At the r²SCAN molecular dynamics level, the recoil ejection of F from the surface of Si(100)-(2×1), with one F on each dimer atom (kick along the outward normal to the F atom, which has 1 F-Si bond to the surface and is outermost, 1.18 nm² cell at 0 K, one trajectory after a recoil of 6.914 eV) shows a PE gain (t = 6.73 fs) of 1.66 eV, a PE gain (t = 14.89 fs) of 3.40 eV, a PE gain (t = 25.39 fs) of 4.63 eV, a PE gain (t = 36.52 fs) of 5.37 eV, a PE gain (t = 52.98 fs) of 5.86 eV and a PE gain (t = 72.05 fs) of 5.93 eV.

At the r²SCAN molecular dynamics level, one impact of a neutral 50 eV Ar atom on bare W(110) surface (at normal incidence, aiming point 0.1 Å from the highest W atom, line of incidence 0.10 Å from surface W and 1.48 Å from W at a depth of 2.1 Å, substrate at 0 K, depths relative to the highest substrate atom, positive into the substrate) (remark: one trajectory, not a mean) shows a PE gain (t = 0.8 fs) of -0.03 eV, a PE gain (t = 5 fs) of -0.03 eV, a PE gain (t = 9.2 fs) of 0.09 eV, a PE gain (t = 13.4 fs) of 0.95 eV, a PE gain (t = 17.7 fs) of 11.16 eV and a PE gain (t = 21.8 fs) of 41.95 eV.